DFT results

Q: What does DFT (r2SCAN) give for an O atom (bonded to 3 In and 1 Zn; 3.53 Å from the defect) at an O vacancy holding one H (charge +1; as H on metal; the missing O was bonded to 1 In, 1 Ga and 2 Zn; nearest metals Zn at 2.0 Å, Zn at 2.0 Å, In at 2.2 Å, Ga at 2.5 Å and Zn at 3.4 Å) in In-Ga-Zn oxide (amorphous, 1:1:2 metal atomic ratio) (remark: such values missed their lab check; a learned potential made the glass)?
A: The ¹⁷O C_Q is -1.73 MHz and the electric-field-gradient (EFG) asymmetry η is 0.26.

Q: What does HSE06 on r2SCAN+rVV10 geometries give for polar o-HfO2 with 6.25% of the cations replaced by Ce (biaxially strained (+1%) (111) film, single Hf30Ce2O64 SQS, coherent polarization reversal through the tetragonal structure) (remark: not checked against measurements)?
A: The activation barrier for ferroelectric switching is 65.2 meV per formula unit.

Task: estimate the optB88-vdW//rev-vdW-DF2 result for CH3F* → CH3* + F* on Rh(111) (remark: the same calculation in rev-vdW-DF2 missed its lab check; only an estimate, as no saddle converged).
Answer: intrinsic activation energy of the surface step, from the adsorbed reactant 1.04 eV and TS energy vs. gas-phase reactant 0.74 eV

Q: What does r2SCAN on r2SCAN+rVV10 geometries give for the reaction Si-Si + H2 → Si-H + H-Si of one molecule with one Si-Si bond in a-Si:H with C_H = 10 at.% (simulation cell: H12Si108) (reaction at one typical bond 2.33 Å long, with 4 Si around the attacked silicon and 4 Si around the outgoing one, whose remaining bonds lie 89°, 111° and 134° from the reacting bond) (remark: barely checked against measurements; a learned potential made the glass; other bonds change too; some cells of the glass have a lower form; probably about 0.2 eV too low, to judge by coupled cluster on molecules)?
A: The relative TS energy ΔETS (w.r.t. the gas-phase reactant and guest-free glass) is 1.86 eV.

Task: estimate the RPBE on rescaled r2SCAN geometries result for the F_Cu + H_i defect complex in Cu (copper) (space group Fm-3m, cubic) (supercell of 108 sites, pair distance 2.76 Å, 3 shared host neighbours, H with 6 neighbouring Cu) (remark: not checked against measurements).
Answer: Eb (positive if bound) 0.064 eV

Task: estimate the DFT (r2SCAN) result for an In atom (neighbours O at 2.00, 2.06, 2.09 and 2.13 Å; nearest metal Zn at 3.06 Å; 2.46 Å from the defect) at an O vacancy (charge +1; the missing O was bonded to 3 In and 1 Zn; nearest metals Zn at 1.8 Å, In at 2.3 Å, In at 2.5 Å, In at 2.8 Å and In at 2.9 Å) in In-Ga-Zn oxide (amorphous, 5:1:6 metal atomic ratio) (remark: not checked against measurements; a learned potential made the glass; it may ionize in a larger cell; this method's Ga and In couplings were 30 to 70% too small in two measured radicals; the isotropic part lacks core polarization; this form is never the stable one in HSE06).
Answer: isotropic hyperfine interaction with the indium-115 nucleus 117 MHz, principal ¹¹⁵In hyperfine coupling constant of least magnitude 111 MHz, ¹¹⁵In hyperfine coupling tensor principal component (intermediate in magnitude) 112 MHz and ¹¹⁵In hyperfine interaction along the principal axis of strongest coupling 127 MHz

Q: What does LDA on r2SCAN+rVV10 geometries give for a shorted capacitor of wurtzite Al0.67Sc0.33N (0001) between Al(111) electrodes (8 cation planes thick, ordered alloy with zigzag chains of the rarer cation, fcc Al strained to fit the film, abrupt single-domain model, with 1 N added for each outermost cation at its top interface, at the top electrode) (remark: the same calculation in r2SCAN+rVV10 missed its lab check; an electrode reconstructed; a band edge is near the Fermi level in r2SCAN+rVV10, so carriers may spill into the film; includes any change in the interface's bonding)?
A: The change in the interfacial barrier EC − EF on ferroelectric switching (P away from minus toward the electrode) is 1.27 eV.

Q: What does scalar-relativistic CCSD(T) give for the Ag–Pt pair (neutral atoms, isolated) (lowest-lying state found, central collision (b = 0), energy in the centre-of-mass frame) (remark: not checked against measurements; lacks spin-orbit coupling, which matters here)?
A: The apsis of the collision at 1 eV is 1.994 Å, the apsis of the collision at 3 eV is 1.898 Å, the apsis of the collision at 10 eV is 1.719 Å, the apsis of the collision at 30 eV is 1.502 Å and the apsis of the collision at 100 eV is 1.234 Å.

Task: estimate the hybrid DFT (HSE06) result for Si in an interstitial position in monoclinic gallia (remark: this charge state isn't settled).
Answer: distance between Si and its nearest neighbor O in the +4 charge state 1.62 Å and distance between Si and its nearest neighbor O in the +2 charge state 1.68 Å

Q: What does DFT (r2SCAN) give for an O atom (bonded to 3 In; 2.81 Å from the defect) at interstitial H (charge -1; as H on metal; nearest metals In at 1.8 Å, In at 1.9 Å, Ga at 2.8 Å, Ga at 3.2 Å and In at 3.5 Å) in In-Ga-O in the amorphous phase (In:Ga at. ratio 3:1) (remark: not checked against measurements; a learned potential made the glass; usually not the lowest form at this charge; without the cell's charged background, about 0.2 eV higher per unit of positive charge; with the core hole its sign may differ)?
A: The initial-state ΔBE(O 1s) vs. the O mean in the defect-free film is -0.70 eV and the O 1s binding energy shift in the initial-state approximation, relative to the same atom without the defect is -0.40 eV.

Q: What does DFT (r2SCAN) give for an O atom (bonded to 1 In and 2 Ga; 3.06 Å from the defect) at an O vacancy holding two H (charge +2; as one H on metal and a hydroxyl; the missing O was bonded to 4 Ga; nearest metals Ga at 1.8 Å, Ga at 2.0 Å, Ga at 2.2 Å, Ga at 2.2 Å and Ga at 3.3 Å) in In-Ga-O in the amorphous phase (In:Ga at. ratio 1:2) (remark: such values missed their lab check; a learned potential made the glass)?
A: The ¹⁷O C_Q is 5.50 MHz and the electric-field-gradient (EFG) asymmetry η is 0.21.

Task: estimate the scalar-relativistic r2SCAN result for the La–Lu pair (neutral atoms, isolated) (interaction energy as a fraction of the bare internuclear repulsion, lowest state identified) (remark: not checked against measurements; r2SCAN's free La atom has a configuration that isn't the lowest in CCSD(T)).
Answer: screening function at an interatomic distance of 1.1 Å 0.00352, screening function at an interatomic distance of 1.2 Å 0.00251, screening function at an interatomic distance of 1.3 Å 0.00178, screening function at an interatomic distance of 1.4 Å 0.00126, screening function at an interatomic distance of 1.5 Å 0.000881 and screening function at an interatomic distance of 1.6 Å 0.000613

Task: estimate the r2SCAN+rVV10 result for Cl-covered Si(100) at 8.5 Cl atoms/nm², starting from the clean p(2×2) buckled-dimer surface (1.18 nm² supercell) (remark: a rebuilt layer, which a real surface needn't reach).
Answer: number of broken back bonds per cell 3

Task: estimate the r2SCAN+rVV10 result for HNEtMe adsorbed on amorphous SiO2 with 4.1 OH per nm² (coverage 0.69 per nm², reacted: C3H10N (with H from the surface, unbound)) (remark: this method missed its lab check; one small patch, and a learned potential made the glass; the surface is metastable, as it has a lower form; other products may be lower).
Answer: reactive adsorption energy from the gas (negative if exothermic) -1.14 eV

Task: estimate the HSE06-D3//r2SCAN+rVV10 result for the HF/monoclinic ZrO2(001) adsorption system, bare surface (coverage 0.93 per nm², reacted: split into F (on Zr) and H (on O), 1 F-H bond opened) (remark: not checked against measurements; the surface is metastable, as it has a lower form).
Answer: reactive adsorption energy from the gas (negative if exothermic) -3.05 eV

Task: estimate the B3LYP-D4/C-PCM result for Si–Si bond rupture on H₂O attack in aqueous medium (silicon represented by the cluster Si(OH)3–SiH2OH) (associative route in pure H₂O, 3 explicit waters in addition to the reactants) (remark: this method missed its lab check).
Answer: Gibbs free energy at 25 °C of the upper point relative to the lower point (points taken from the ωB97M-V barrier) 111.6 kJ mol⁻¹